Ru (P63/mmc, hexagonal), Si-F complex (substitutional Si and off-center substitutional F on two Ru sites), 3.23 Å pair in a 96-site cell, parent sites 2.65 Å apart, no host atom common to both first shells, F–Ru coordination number 3 by r2SCAN (remark: this method missed its lab check on indium's pairs in Cu and Ag; may include binding to the vacancy beside F; the interaction reaches far, so further shells and periodic images may matter) → binding energy of the complex (positive if association is favoured) 0.329 eV
one Si atom on free-standing h-BN monolayer with a V4 pore (one N plus three neighbours removed) whose 6 rim atoms each bond one H by rev-vdW-DF2 on r2SCAN+rVV10 geometries (remark: barely checked against measurements) → atomic binding energy at the strongest binding site (free-atom reference, exothermic positive) 0.92 eV, lowest-energy-site energy relative to adsorption on the pristine layer -0.15 eV
Rh (Fm-3m, cubic), H_i-O_i defect pair, 108-site cell, pair separation 4.12 Å, no common host neighbours, H with 6 and O with 4 Rh neighbours by r2SCAN (remark: not checked against measurements) → binding energy of the complex (positive if association is favoured) 0.008 eV
Cu (Fm-3m), V-O pair (V on Cu's site and interstitial O), 108-site supercell by RPBE on rescaled r2SCAN geometries (remark: not checked against measurements) → Eb of the most stable configuration found (Eb > 0 for attraction) 1.065 eV
one F atom on free-standing monolayer h-BN with a four-atom hole (one B and its three neighbours) by RPBE-D3(0) on r2SCAN+rVV10 geometries (remark: barely checked against measurements) → atomic binding energy at the strongest binding site (free-atom reference, exothermic positive) 3.76 eV, E(adsorbed) − E(sheet) − ½E(F2), deepest site -2.78 eV, lowest-energy-site energy relative to adsorption on the pristine layer -1.96 eV
Mo (Im-3m, cubic), interstitial-substitutional C-Cl pair (Cl on the Mo site), 108-site cell, 2.76 Å separation, no common host neighbours, C with 5 Mo neighbours by r2SCAN (remark: not checked against measurements; the interaction reaches far, so further shells and periodic images may matter) → binding energy of the complex (positive if association is favoured) 0.347 eV
single Cs atom on freestanding 1T-ZrS2 monolayer with one S vacancy in the top S layer by RPBE on r2SCAN+rVV10 geometries (remark: the same calculation in r2SCAN+rVV10 missed its lab check; a site away from the opening is lower) → E_bind at the most favourable binding site, free-atom reference, positive when bound 2.48 eV, most favorable site energy, adatom on the perfect sheet as reference 0.18 eV
one Sc atom on unsupported monolayer hexagonal BN containing a Stone-Wales defect by HSE06+rVV10 on r2SCAN+rVV10 geometries (remark: the same calculation in r2SCAN+rVV10 missed its lab check) → E_bind at the most favourable binding site, free-atom reference, positive when bound 4.42 eV, most favorable site energy, adatom on the perfect sheet as reference -4.13 eV
one Se atom on free-standing monolayer 1H-MoS2 lacking two S atoms, one from each face and as near each other as possible by rev-vdW-DF2 on r2SCAN+rVV10 geometries (remark: barely checked against measurements) → atomic binding energy at the strongest binding site (free-atom reference, exothermic positive) 5.19 eV, lowest-energy-site energy relative to adsorption on the pristine layer -3.55 eV
one rhenium atom on an unsupported 1H-MoS2 monolayer with two neighbouring columns of sulfur removed by HSE06+rVV10 on r2SCAN+rVV10 geometries (remark: the same calculation in r2SCAN+rVV10 missed its lab check; at its deepest site the atom has taken the place of one Mo, which it pushed off) → E_bind at the most favourable binding site, free-atom reference, positive when bound 5.89 eV, most favorable site energy, adatom on the perfect sheet as reference -4.56 eV
Ir (Fm-3m, cubic), Cu-O complex (substitutional Cu and off-center substitutional O on two Ir sites), 108-site supercell, pair separation 3.34 Å, lattice-site separation 3.85 Å, 2 common host neighbors, O coordinated by 3 Ir by RPBE on rescaled r2SCAN geometries (remark: the same calculation in r2SCAN missed its lab check on indium's pairs in Cu and Ag; may include binding to the vacancy beside O) → binding energy of the complex (positive if association is favoured) -0.006 eV
NiSi (Pnma, orthorhombic), C-H complex (off-center substitutional C at the Ni site, interstitial H), MnP prototype, 96-site cell, d = 3.95 Å, non-overlapping host neighbour shells, C neighbours: 4 Si + 1 Ni, H neighbours: 3 Ni + 1 Si by PBEsol on rescaled r2SCAN geometries (remark: not checked against measurements; may include binding to the vacancy beside C; the interaction reaches far, so further shells and periodic images may matter) → binding energy of the complex (positive if association is favoured) 0.110 eV
single C atom on suspended monolayer h-BN with a tetravacancy formed by removing one N and its three nearest neighbours, its 6 edge atoms substituted by O by r2SCAN+rVV10 (remark: barely checked against measurements; the atom pulls one of the sheet's from its place) → atomic binding energy at the strongest binding site (free-atom reference, exothermic positive) 3.58 eV, lowest-energy-site energy relative to adsorption on the pristine layer -2.51 eV
single Pb atom on freestanding 1T-ZrS2 monolayer with one S vacancy in the top S layer by HSE06+rVV10 on r2SCAN+rVV10 geometries (remark: the same calculation in r2SCAN+rVV10 missed its lab check) → E_bind at the most favourable binding site, free-atom reference, positive when bound 3.05 eV, ETS (through-sheet penetration, free atom = 0) 0.52 eV, most favorable site energy, adatom on the perfect sheet as reference -0.81 eV, energy change from an adatom on the pristine sheet to the transition state for crossing the sheet 2.76 eV
one C atom on free-standing graphene with a trivacancy by rev-vdW-DF2 on r2SCAN+rVV10 geometries (remark: barely checked against measurements) → atomic binding energy at the strongest binding site (free-atom reference, exothermic positive) 11.08 eV, lowest-energy-site energy relative to adsorption on the pristine layer -9.74 eV
single N atom on free-standing graphene, divacancy with 4 rim C → O substitutions by rev-vdW-DF2 on r2SCAN+rVV10 geometries (remark: barely checked against measurements) → atomic binding energy at the strongest binding site (free-atom reference, exothermic positive) 2.56 eV, E(adsorbed) − E(sheet) − ½E(N2), deepest site 2.56 eV, lowest-energy-site energy relative to adsorption on the pristine layer -1.77 eV